ε-Fe$_{5}$Al$_{8}$
functional: PBEsol
electronic density of states near the Fermi level (within about 0.4 eV): 0.545 states/eV per atom
spin polarization ratio near the Fermi energy: -50.51 %
largest atomic spin magnetic moment: 1.797 μB

TiCo2Ga3 in Cmcm
functional: MACE-MPA-0 (machine-learned potential)
mean atomic volume: 14.0 Å³ per atom

Tl4ZrSe4 in C2/m
functional: TM
remark: doubtful: it includes the strain energy of another functional's geometry
E$_{form}$: -0.72 eV per atom

Li$_{2}$BaMg$_{2}$Si$_{2}$ in #166, (10$\bar{1}$0)-oriented surface, 5.2 Å slab
functional: rMS-RPBEl
electronic density of states near the Fermi level (within about 0.2 eV): 0.353 states/eV per atom

SrPb$_{2}$F$_{6}$ in #71
functional: r²SCAN+rVV10+SOC
electron band mass: 0.91 m₀

Pt6AuIn in P4/mmm, Ga substituting for Pt (next to 4 Au and 8 Pt), 1 in 24
functional: WC
electronic density of states near the Fermi level (within about 0.4 eV): 0.847 states/eV per atom

ScHfTaO$_{6}$ in #102, (100)-oriented surface, 9.6 Å slab
functional: r2SCAN
γ$_{surf}$: 1.34 J/m2

Mo$_{2}$VO$_{6}$ in #136, (001)-oriented surface, 12.5 Å slab
functional: PBEsol
electronic density of states near the Fermi level (within about 0.2 eV): 0.438 states/eV per atom
spin polarization ratio near the Fermi energy: 28.27 %
largest atomic spin magnetic moment: 0.842 μB